We ran HSE06 on r2SCAN geometries on an O atom (bonded to 2 Ga and 2 Zn; 3.48 Å from the defect) at interstitial H (charge -1; as a hydroxyl; nearest metals Ga at 2.4 Å, Ga at 2.5 Å, Zn at 2.5 Å, Ga at 2.7 Å and Ga at 2.9 Å) in amorphous gallium zinc oxide with an atomic Ga:Zn ratio of 1:1 (remark: such values missed their lab check; a learned potential made the glass; metals trap two of the electrons, and in HSE06 such forms are almost never as stable as charge +1; includes a lasting rearrangement of the glass) and found that its ¹⁷O NMR quadrupolar coupling parameter C_Q is -4.29 MHz.
We ran HSE06 on a Si atom (bonded to 1 O at 1.62 Å, 1 F at 2.02 Å, 1 Si at 2.27 Å and 1 Ge at 2.37 Å; bonded to the added F; 0.4 Å into the amorphous SiO2 from the interface) at an O vacancy with added F (charge +1; 1.8 Å into the amorphous SiO2 from the interface) in a stack of SiO2/Si0.75Ge0.25(001) stack with the Si0.75Ge0.25 coherently strained to silicon (remark: one small model of the interface; the alloy is an ordered stand-in) and found that its ground-state IAO charge of Si is 0.92 e.
When an isolated system of two neutral gallium atoms (most stable electronic state found within the spin-unrestricted approach) is calculated with scalar-relativistic r2SCAN, the ⟨S²⟩(R = 0.25 Å) is 0.00, the ⟨S²⟩(R = 0.3 Å) is 0.00, the ⟨S²⟩(R = 0.35 Å) is 2.00, the ⟨S²⟩(R = 0.4 Å) is 2.00, the ⟨S²⟩(R = 0.45 Å) is 2.00 and the ⟨S²⟩(R = 0.5 Å) is 0.00.
We ran transition-state theory on r2SCAN+rVV10 on the reaction C4H12NSi* + H2 → C4H13NSi + H* at a full inhibitor layer of bis(dimethylamino)dimethylsilane (bound by SiMe2(NMe2)2 → SiC4H12N* + C2H6N*; 1.1 per nm²) on clean (100) surface of TiN (1.78 nm² periodic slab, gas held at 10 Pa) (remark: this method missed its lab check on layers' densities and losses; its electronic state is in doubt; other bonds change too) and found that its log10 of the rate coefficient for desorption of the gaseous product in s⁻¹ at 250 °C is 7.8 and its log10 of the probability of reaction per gas-surface collision at 250 °C is -25.4.
When SiO adsorbed on W(110) is calculated with rev-vdW-DF2 (remark: this method missed its lab check on binding energies), the ΔG_ads (harmonic approximation, 200 °C, 10 Pa) is -2.20 eV, the ΔG_ads (harmonic approximation, 300 °C, 10 Pa) is -1.95 eV and the ΔG_ads (harmonic approximation, 400 °C, 10 Pa) is -1.70 eV.
When the gas-phase dissociative electron attachment e⁻ + V(NMe2)3 → V(NMe2)2⁻ + NMe2 is calculated with r2SCAN-D4//ωB97X-D3(BJ) (remark: not checked against measurements; a ground state's spin is unsure), the reaction threshold energy from thermochemistry at 0 K is 2.72 eV.
We ran harmonic transition-state theory on rev-vdW-DF2 on Mo(110): cyclo[C(CH3)CH2CH2CH2CH2CH2]* → cyclo[C(CH3)CH2CH2CH2CH2CH]* + H* (remark: this method missed its lab check on barriers) and found that its log10 of the forward rate coefficient in s⁻¹ at 200 °C is 12.0, its log10 of the forward rate coefficient in s⁻¹ at 300 °C is 12.2, its log10 of the forward rate coefficient in s⁻¹ at 400 °C is 12.4 and its log10 of the reverse rate coefficient in s⁻¹ per surface site at 300 °C, for unit coverages of the reacting species is 4.6.
We ran r²SCAN on a Zn atom (neighbours O at 1.90, 1.92 and 1.93 Å; H at 1.79 Å; nearest metal In at 2.94 Å; 1.79 Å from the defect) at interstitial H (charge -1; as H on metal; nearest metals Zn at 1.8 Å, In at 1.9 Å, In at 2.8 Å, Ga at 2.8 Å and In at 3.1 Å) in low-density amorphous structure of InGaZnO4 at 5.24 grams per cubic centimetre (remark: not checked against measurements; a learned potential made the glass; usually not the lowest form at this charge; without the cell's charged background, about 0.2 eV higher per unit of positive charge; with the core hole its sign may differ) and found that its initial-state Zn 1s core-level shift (CLS) from the mean Zn binding energy in the defect-free film is -0.06 eV and its defect-induced initial-state shift in the Zn 1s binding energy of the same atom is -0.10 eV.
We ran r2SCAN+rVV10 on wurtzite GaN with Zn on 12.5% of the cation sites and compensating vacancies on 4.17% of the N sites (stress-free, one quasi-random Ga42Zn6N46 cell, lowest unconstrained path found for polarization reversal in 48 formula units) (remark: not checked against measurements) and found that its switching barrier Eb is 104.6 meV per formula unit.
When the reaction O-AlMe(OiPr)* → O-AlMe(OH)* + MeCH=CH2 (alkene elimination; following O-H* + AlMe2(OiPr) → O-AlMe(OiPr)* + CH4; the grafted Al is bonded to one O and one OH of the surface) on hydroxylated α-cristobalite SiO2(101) with 4.9 single silanols per nm² (lateral cell area of 1.63 nm²) is calculated with transition-state theory on ωB97M-V//r2SCAN+rVV10 (remark: not checked against measurements), the log k (base 10, s⁻¹), 100 °C is -15.9, the log k (base 10, s⁻¹), 200 °C is -9.8, the log k (base 10, s⁻¹), 300 °C is -5.8 and the log k (base 10, s⁻¹), 400 °C is -2.9.
We ran rev-vdW-DF2//r2SCAN+rVV10 on BMe3 adsorbed on hydroxylated monoclinic HfO2(-111), with 2.3 terminal OH and 2.3 bridging OH per nm² (molecular adsorbate, areal density 0.76 nm⁻²) (remark: not checked against measurements) and found that its adsorbate binding energy Eb (more negative = stronger binding) is -0.76 eV.
When one Sc atom on free-standing graphene with a 21.8° tilt boundary of pentagons and heptagons is calculated with rev-vdW-DF2 on r2SCAN+rVV10 geometries (remark: not checked against measurements), the through-sheet diffusion barrier from where the atom lands is 5.67 eV.